Simulation summary

At the BEEF-vdW level, intermetallic Mg₄AuZn₃ [R-3m, No. 166] shows a D(E) averaged from about 0.2 eV below to about 0.2 eV above EF of 0.299 states/eV per atom. According to r2SCAN meta-GGA, the intermetallic Y₃PdIn₂Al₃ (10-10) surface [P-62m, No. 189] (thickness t = 12.3 Å) has a D(E) averaged from about 0.2 eV below to about 0.2 eV above EF of 0.572 states/eV per atom. According to r2SCAN meta-GGA, the (010) facet of lanthanum nickel germanide La₃Ni₂Ge₂ [Immm, No. 71] (thickness t = 8.6 Å) has a D(E) averaged from about 0.2 eV below to about 0.2 eV above EF of 0.715 states/eV per atom. According to HSEsol, the intermetallic Ti₄Mo (101) surface [I4/m, No. 87] (thickness t = 8.7 Å) has a D(E) averaged from about 0.2 eV below to about 0.2 eV above EF of 0.873 states/eV per atom. At the DFT-LDA level, the (101) facet of cobalt thallium selenide Co₂TlSe₂ [I4/mmm, No. 139] (thickness t = 10.9 Å) shows a D(E) averaged from about 0.2 eV below to about 0.2 eV above EF of 0.877 states/eV per atom and a max. atomic spin moment ms of 0.002 Bohr magnetons. According to r2SCAN meta-GGA, the (100) surface of SrRhSn [P4/nmm] (6.7 Å film) has a D(E) averaged from about 0.2 eV below to about 0.2 eV above EF of 0.553 states/eV per atom. According to vdW-DF2, intermetallic V₄Mo [R-3m, No. 166] has a D(E) averaged from about 0.2 eV below to about 0.2 eV above EF of 1.408 states/eV per atom. At the HSE06 hybrid DFT level, the intermetallic La₂Au (001) surface [Pnma, No. 62] (thickness t = 9.4 Å) shows a D(E) averaged from about 0.2 eV below to about 0.2 eV above EF of 0.939 states/eV per atom. At the DFT (PBEsol) level, the Sc₅GeS₅ (100) surface [C2/m, No. 12] (thickness t = 11.0 Å) shows a D(E) averaged from about 0.2 eV below to about 0.2 eV above EF of 0.343 states/eV per atom. At the r2SCAN meta-GGA level, the (101) facet of titanium rhodium antimonide Ti₅RhSb₂ [I4/mcm, No. 140] (thickness t = 6.9 Å) shows a D(E) averaged from about 0.2 eV below to about 0.2 eV above EF of 1.238 states/eV per atom. At the HISS level, a (100) surface slab of zirconium germanide Zr₂Ge (~10 Å thick) shows a D(E) averaged from about 0.2 eV below to about 0.2 eV above EF of 0.762 states/eV per atom. According to HSE06 hybrid DFT, SrNiGeN [P4/nmm, No. 129] (remark: doubtful) has a D(E) averaged from about 0.2 eV below to about 0.2 eV above EF of 0.228 states/eV per atom. According to r2SCAN meta-GGA, the (110) surface of MgTaPt2 [P4/mmm] (10.1 Å film) (remark: doubtful) has a D(E) averaged from about 0.2 eV below to about 0.2 eV above EF of 0.551 states/eV per atom. According to r²SCAN+SOC, Sr2Pd [I4/mcm] has a D(E) averaged from about 0.2 eV below to about 0.2 eV above EF of 0.482 states/eV per atom. At the r2SCAN meta-GGA level, Pd3AgZn [C2/m] shows a D(E) averaged from about 0.2 eV below to about 0.2 eV above EF of 0.340 states/eV per atom. At the HSE03 level, the lanthanum indium oxide La₄In₂O [I4/mmm, No. 139] shows a D(E) averaged from about 0.2 eV below to about 0.2 eV above EF of 0.518 states/eV per atom. At the HSE06 hybrid DFT level, the (11-20) facet of hafnium zirconium nitride HfZrN [P3m1, No. 156] (thickness t = 4.8 Å) shows a D(E) averaged from about 0.2 eV below to about 0.2 eV above EF of 0.643 states/eV per atom. According to DFT (PBEsol), the (100) facet of yttrium cobalt germanide YCo₂Ge₂ [I4/mmm, No. 139] (thickness t = 5.8 Å) (remark: doubtful) has a D(E) averaged from about 0.2 eV below to about 0.2 eV above EF of 0.906 states/eV per atom. At the WC level, the intermetallic Y₅CuIn₄ (110) surface [P4/mmm, No. 123] (thickness t = 9.9 Å) shows a D(E) averaged from about 0.2 eV below to about 0.2 eV above EF of 0.804 states/eV per atom. According to DFT (PBEsol), a (100) surface slab of intermetallic Nb₂Au (≈8 Å thick, Nb → Zr substitution at the outermost Nb sites) (remark: doubtful: the average over energy may be far from the value at the Fermi level itself, and can even change the other way) has a D(E) averaged from about 0.2 eV below to about 0.2 eV above EF of 1.008 states/eV per atom. At the HISS level, the BaTeSe (100) surface [Imm2, No. 44] (thickness t = 8.7 Å) shows a D(E) averaged from about 0.2 eV below to about 0.2 eV above EF of 0.192 states/eV per atom. At the HSE06 hybrid DFT level, the intermetallic Y₃AgZn₂ (110) surface [P4/mmm, No. 123] (thickness t = 7.5 Å) shows a D(E) averaged from about 0.2 eV below to about 0.2 eV above EF of 0.805 states/eV per atom. At the DFT (PBEsol) level, the intermetallic CoPtCu₂ (100) surface [I-4m2, No. 119] (thickness t = 5.5 Å) shows a D(E) averaged from about 0.2 eV below to about 0.2 eV above EF of 1.155 states/eV per atom, a degree of spin polarisation around EF of -67.75 % and a max. atomic spin moment ms of 1.902 Bohr magnetons. According to r2SCAN meta-GGA, the (100) surface of Pt3Si [Pnma] (5.5 Å film) has a D(E) averaged from about 0.2 eV below to about 0.2 eV above EF of 0.662 states/eV per atom.